## PbS [Cmcm]
r2SCAN+rVV10 results
remark: elastically unstable
elastic constant (C44): 15.8 GPa
elastic constant (C55): 63.0 GPa
elastic constant (C66): -3.2 GPa